Computed values

BEEF-vdW on rescaled rev-vdW-DF2 geometries gives substitutional Hf at a site 0.7 Å below the Mo(111) surface (remark: the same calculation in rev-vdW-DF2 missed its lab check on pure metals) a substitution energy of Hf for Mo relative to bulk Hf and bulk Mo of -0.22 eV and a ΔE_seg (this site minus the equivalent site at 5.2 Å depth) of -0.09 eV.
transition-state theory with Eckart tunneling on CCSD(T)//ωB97X-D3(BJ) gives gas-phase ligand exchange between SiBr4 and SiH2Cl2 to form SiHBr3 and SiHBrCl2 (remark: not checked against measurements; its basis overbinds saddles with such heavy atoms, so the barrier is probably too low) a log10(k_∞/cm³ molecule⁻¹ s⁻¹) at 100 °C of -41.1, a log10(k_∞/cm³ molecule⁻¹ s⁻¹) at 200 °C of -35.6, a log10(k_∞/cm³ molecule⁻¹ s⁻¹) at 300 °C of -31.9 and a log10(k_∞/cm³ molecule⁻¹ s⁻¹) at 400 °C of -29.4.
r2SCAN ΔSCF on r2SCAN+rVV10 geometries gives a Mo atom (bonded to 2 O and 2 Cl, and to 2 F of the surface) of intact adsorbed MoO2Cl2 on AlN(10-10), with one F on each top Al and one H on each top N (coverage 1.08 × 10¹⁴ cm⁻²) (remark: its lab check passed, but had no case like this; its calibration, in a metal, may not carry over; functionals disagree widely; less sure for a transition metal in a compound) a Mo 3d5/2 binding energy (referenced to the vacuum level of the adsorbate-free surface, calibrated to one measured line) of 238.54 eV.
r2SCAN+rVV10 predicts that the etch step (*Ge)(*GeF)2GeF + HCl(g) → (*Ge)(*GeF)GeClF + *GeHF (HCl breaking the Ge-Ge chain bond) on Ge(110):F (1 F per top Ge) (1.36 nm² supercell) has a Ge-Cl distance at the transition state (a bond that the reaction forms) of 2.36 Å, a Ge-H distance at the transition state (a bond that the reaction forms) of 1.94 Å, a scissile Cl–H bond length in the transition structure of 1.46 Å, a TS bond distance of the Ge–Ge bond cleaved in the reaction of 2.95 Å and a lower-bound value of the transition structure's imaginary frequency of 550 cm^-1.